Calculated properties

Task: estimate the r²SCAN result for Ge at the Σ7 [-111] symmetric tilt boundary with a (321) boundary plane in bcc Mo (Mo substitutional site, 2.0 Å off the boundary plane, 1 solute/0.93 nm²) (remark: this method missed its lab check).
Answer: dopant or impurity segregation energy, bulk Mo substitutional site as zero (negative if trapped) -0.33 eV

Task: estimate the binary-encounter-Bethe (BEB) theory on G0W0 levels//ωB97X-D3(BJ) result for gaseous MoCp(CO) (name: carbonyl(cyclopentadienyl)molybdenum) (remark: not checked against measurements; a ground state's spin is unsure).
Answer: total ionization cross section at an incident electron energy of 50 eV 22.3 Å², total ionization cross section at an incident electron energy of 70 eV 23.1 Å², total ionization cross section at an incident electron energy of 100 eV 22.3 Å², total ionization cross section at an incident electron energy of 200 eV 17.6 Å², total ionization cross section at an incident electron energy of 500 eV 10.3 Å² and total ionization cross section at an incident electron energy of 1000 eV 6.24 Å²

Task: estimate the PW6B95-D3(BJ)//ωB97X-D3(BJ) result for the gas-phase protolysis Sc(Me-amd)3 + CH3OH → Sc(Me-amd)2(CH3O) + HMe-amd (HMe-amd: N,N'-dimethylacetamidine, Me-amd: N,N'-dimethylacetamidinate) (remark: the same calculation in ωB97M-V missed its lab check on transition metals' reaction enthalpies).
Answer: ΔH_r(T = 298 K) 0.9 kJ/mol

Q: What does rev-vdW-DF2 give for substitutional Ti at the Nb site 1.2 Å below the Si-terminated NbSi2(10-12) surface?
A: The shortest Ti–Nb distance is 3.21 Å.

Task: estimate the PBEsol result for Pd_i diffusion in cassiterite (SnO2) (path: the lowest for long-range travel along one line, charge +2) (remark: not checked against measurements).
Answer: migration barrier 0.87 eV, volume of migration, defined as +∂E_m/∂p -0.4 Å³, dE_m/dε for in-plane biaxial strain, (001) plane (ε > 0 in tension) -19 meV/% and slope of the hopping barrier versus tensile strain for uniaxial loading along [100] -4 meV/%

Task: estimate the RPBE-D3//r²SCAN+rVV10 result for O2/GaP(110), clean surface (molecular adsorption, coverage 0.80 nm⁻²) (remark: the same calculation in r2SCAN+rVV10 missed its lab check; at best metastable, as a reacted form is lower in r2SCAN+rVV10).
Answer: E_slab+ads − E_slab − E_ads,free -0.65 eV

Task: estimate the LDA on r²SCAN+rVV10 geometries result for a metal-ferroelectric-metal stack of (111)-oriented Pca2_1 Hf0.5Zr0.5O2 and Rh(111) electrodes at zero bias (6 cation planes thick, ordered alloy, fcc Rh strained to fit the film, abrupt single-domain model, polarization counted from cubic fluorite, with 1/2 O removed and 1/2 N added for each outermost cation at its top interface, polarized toward the top interface) (remark: not checked against measurements; includes any change in the interface's reconstruction).
Answer: energy change from the stoichiometric interface (relative to O2 and N2 at 0 K, uncorrected) 2.19 eV per O replaced

Q: What does r²SCAN give for an O atom (bonded to 1 In and 2 Ga; 3.50 Å from the defect) at an O vacancy (charge +2; the missing O was bonded to 1 Ga and 2 Zn; nearest metals Ga at 2.2 Å, Zn at 2.4 Å, Zn at 2.6 Å, Ga at 3.2 Å and Ga at 3.5 Å) in a-In–Ga–Zn–O with cation ratio In:Ga:Zn = 1:4:1 (remark: such values missed their lab check; a learned potential made the glass; includes a lasting rearrangement of the glass)?
A: The ¹⁷O QCC (C_Q) is 5.09 MHz and the η_Q is 0.24.

Q: What does LAK with a full core hole on r²SCAN geometries give for an O atom (neighbours Zn at 1.82 Å (which has 3 O), Zn at 1.93 Å (4 O), Zn at 1.95 Å (5 O); 3.61 Å from the defect) at an O vacancy (charge +2; the missing O was bonded to 2 Ga and 2 Zn; nearest metals Zn at 2.1 Å, Ga at 2.5 Å, Ga at 2.6 Å, Ga at 2.6 Å and Zn at 2.7 Å) in amorphous Ga-Zn oxide (Ga:Zn = 1:2) (1 eV broadening, energy scale calibrated to ZnO's measured peak) (remark: not checked against measurements; a learned potential made the glass)?
A: The maximum cross-section σ_max of the 1st of 3 O K-edge absorption peaks is 0.88 Mb, the O K-edge absorption cross section at the 2nd of 3 peaks is 0.70 Mb and the peak absorption cross section σ_peak at the oxygen K edge (3rd peak out of 3) is 0.45 Mb.

Q: What does r²SCAN+rVV10 give for a top Ga atom (originally bonded to 3 F and 2 O) carrying 1 en (en = ethylenediamine) on fluorinated β-Ga2O3(010) with 11.6×10¹⁴ F/cm² (surface unit cell of 1.37 nm²) (remark: the surface is metastable, as it has a lower form)?
A: The Bader net atomic charge (NAC) of Ga is 2.05 e, the total Bader charge of the ligands is 0.37 e, the Ga atom outward displacement is 0.15 Å, the minimum bond length of the Ga atom to the surface is 1.86 Å and the number of bonds anchoring the gallium atom to the surface that remain is 5.

Task: estimate the result of a mean-field microkinetic model on rev-vdW-DF2 (worse than guessing on published processes) for thermal ALD of Mo2N on Mo/N-terminated β-Mo2N(001) from MoO2Cl2, then (CH3)3CNH2 (doses: 10 Pa for 2 s then 100 Pa for 10 s, with 5 s purges) (remark: this model missed its lab check; the model lacks some of a nitride's states, so a lack of growth may be false; no growth of Mo2N, with solid MoO2 favoured; that may be false, as this functional puts deposition too far uphill).
Answer: net growth per cycle (GPC) of Mo at 100 °C 0.00 atoms/nm², net growth per cycle (GPC) of N at 100 °C 0.00 atoms/nm², net growth per cycle (GPC) of Mo at 200 °C 0.00 atoms/nm², net growth per cycle (GPC) of N at 200 °C 0.00 atoms/nm², net growth per cycle (GPC) of Mo at 300 °C 0.00 atoms/nm² and net growth per cycle (GPC) of N at 300 °C 0.00 atoms/nm²

Task: estimate the transition-state theory on HSE06-D3(BJ)//r²SCAN+rVV10 result for the etch step SF4(g) → F (on 1 Si) + SF3 (on 1 Si) (SF4 breaking its S-F bond) on non-passivated silicon(111)-(2×2) bearing adatoms and rest atoms (surface unit cell of 1.54 nm²) (remark: not checked against measurements).
Answer: log10 of the rate per vacant site in s⁻¹ for barrier crossing from the gas phase, 1 Torr and 25 °C 4.4, log10 of the rate per vacant site in s⁻¹ for barrier crossing from the gas phase, 1 Torr and 250 °C 2.9, log10 of the rate per vacant site in s⁻¹ for barrier crossing from the gas phase, 1 Torr and 600 °C 2.3, log10 k_ads→TS (s⁻¹) at 25 °C, adsorbed state as reactant 8.6, log10 k_ads→TS (s⁻¹) at 250 °C, adsorbed state as reactant 10.1 and log10 k_ads→TS (s⁻¹) at 600 °C, adsorbed state as reactant 10.9

Task: estimate the r²SCAN result for an In atom (bonded to 5 O; 2.20 Å from the defect) at an O vacancy holding one H (charge +1; as H on metal; the missing O was bonded to 4 In; nearest metals In at 2.1 Å, In at 2.2 Å, In at 2.2 Å, In at 2.4 Å and In at 3.8 Å) in a-InZnO (In:Zn = 5:1) (remark: such values missed their lab check, which had only other elements; a learned potential made the glass; includes a lasting rearrangement of the glass).
Answer: QCC C_Q for In-115 211 MHz and η_Q 0.30

Q: What does rev-vdW-DF2 give for the reaction ZrHBr3* → ZrBr3* + H* on Al-terminated D023-ZrAl3(110)?
A: The Zr-H bond length in the transition state (breaking bond) is 2.79 Å, the magnitude of the imaginary frequency at the transition state in the rigid-slab approximation is 332 cm-1, the net QTAIM charge on the adsorbate in the transition state is -1.19 e and the ZPVE correction to the forward barrier height is -0.05 eV.

Q: What does HSE06 give for an O vacancy near the interface of SiO2 on the polar faces of Al0.25Ga0.75N (5.9 Å into the amorphous SiO2 from interface 1, the metal face, (0001), of Al0.25Ga0.75N against SiO2, total charge 0, reaction: among the atoms of Si-Si + H2, a step that breaks H-H and forms Si-H and Si-H) (remark: one path at one site in one model; may include a change elsewhere in the stack; not checked against measurements)?
A: The ΔE_FS vs. neutral site + H2(g) is -2.75 eV.

Task: estimate the transition-state theory on r²SCAN+rVV10 result for a single Cu adatom on a single pseudomorphic layer of Ru on Ta(110) (remark: not checked against measurements; the slab's magnetism may be an artefact; the clean slab's structure differs between functionals; the added element's arrangement is assumed; the prefactor is assumed, and may be tenfold off).
Answer: exchange frequency per pathway with a surface atom at 25 °C 770 s⁻¹, exchange frequency per pathway with a surface atom at 100 °C 95000 s⁻¹, exchange frequency per pathway with a surface atom at 250 °C 2.5e+07 s⁻¹ and exchange frequency per pathway with a surface atom at 400 °C 5.7e+08 s⁻¹

Q: What does RPBE ΔSCF on r²SCAN+rVV10 geometries give for a C atom (bonded to O and W, and to 2 Ta of the surface; one of 2 alike) of intact adsorbed W(CO)6 on bare cubic TaN(100), distorted (coverage 0.65 per nm²) (remark: its lab check passed, but had no case like this; the thin slab distorts; the surface is metastable, as it has a lower form; a lower magnetic state wasn't used; the slab is probably too thin, so it may be 0.4 eV off)?
A: The C 1s core-level binding energy (CLBE, Fermi-level reference, aligned to one measured peak) is 284.45 eV.

Task: estimate the r²SCAN with HSE06 band edges result for a substitutional scandium impurity at the yttrium site in YAl3N4 (space group Cm) (ordered alloy, at the chemical-potential limit that minimizes the defect formation energy, μ_Sc = -3.33 eV and μ_Y = -2.89 eV referenced to the elements) (remark: the host itself is unstable; the chemical potentials are unsure; not checked against measurements).
Answer: formation energy E_f of the defect with charge 0 for a Fermi level at the top of the valence band -0.94 eV and formation energy ΔE_f with the Fermi level at the center of the bandgap -0.94 eV

Task: estimate the RPBE//rev-vdW-DF2 result for the reaction Al(EtCp)Cl2* → Al(EtCp)Cl* + Cl* on Al/Ru-terminated RuAl(110) (remark: an adsorbate's ring lies on the surface, and has nearly left its metal).
Answer: reaction barrier measured from the adsorbed reactant 0.46 eV

Task: estimate the HISS result for interstitial-type O defect near the boundary of non-crystalline HfO2 on non-crystalline In3GaZn2O8 (0.5 Å into the amorphous In3GaZn2O8 from interface 2, bonded to 1 Hf + 1 O + 2 Zn at charge 0, bonded to 2 Hf + 1 Zn at charge -2, Fermi level at the VBM of amorphous In3GaZn2O8, against O2 molecules) (remark: one site in one model; includes a wider rearrangement of the stack; the defect moves or rebonds away from this site; not checked against measurements).
Answer: E_f (q = -1) 3.55 eV and E_f (q = -2) 5.04 eV

Task: estimate the PBEsol result for the band of the symmetric Mo-F stretch of F bonded to Mo (one mode per cell) at the reacting site before the step O-H* + (O)2MoF4* → (O)3MoF3* + HF (earlier: MoF6 binds at O-H and loses F as HF, then the grafted group loses F as HF to another O-H) on hydroxylated alpha-Al2O3 (0001) carrying 15.3 × 10¹⁴ bridging OH/cm² (1.4 nm² supercell) (remark: not checked against measurements; less sure, as it couples to atoms that were held).
Answer: per-cell infrared absorption intensity for light polarized normal to the surface 40 km/mol

Task: estimate the HSE06 result for a substitutional barium impurity at the hafnium site adjacent to an interstitial lithium atom in monoclinic HfO2 (charge 0, spin 1/2, about C1 symmetry, nucleus: O with 1 Li at 1.96 Å, 2 Hf at 2.00 to 2.09 Å, 1 O at 2.06 Å and 1 Ba at 2.51 Å, 2.06 Å from the atom with the most spin) (remark: this charge is never the stable one).
Answer: ¹⁷O principal hyperfine coupling constant (smallest in magnitude) -7.95 MHz, principal component of A(¹⁷O) with the second-largest magnitude -9.23 MHz, oxygen-17 hyperfine interaction tensor eigenvalue farthest from zero -192 MHz and core spin-polarisation contribution to A_iso(¹⁷O) 52.1 MHz

Q: What does r²SCAN give for a substitutional carbon impurity at the silicon site adjacent to a nitrogen vacancy defect in beta-Si3N4 (N site type: 3 × Si at mean 1.73 Å, spin polarization 1 μB at q = 0 and 0 μB at q = -1, metastable minimum used for q = -1)?
A: The mass-weighted lattice relaxation ΔQ between the 0 and -1 charge states is 2.63 amu^½ Å and the maximum atomic displacement between charge states 0 and -1 is 0.35 Å.

Q: What does harmonic transition-state theory on rev-vdW-DF2 give for the dissociation of adsorbed IrF6 into adsorbed IrF5 and F on B-precovered Ir(111) (21.3 B atoms per nm²) (1.03 nm² surface supercell) (remark: this method missed its lab check on clean surfaces' barriers; the surface itself rearranges; the search may have missed a lower arrangement of the layer; may be too fast, as any rise to the separated fragments isn't counted)?
A: The log10 of the reactive uptake coefficient per gas-surface collision at T = 300 °C is 0.0.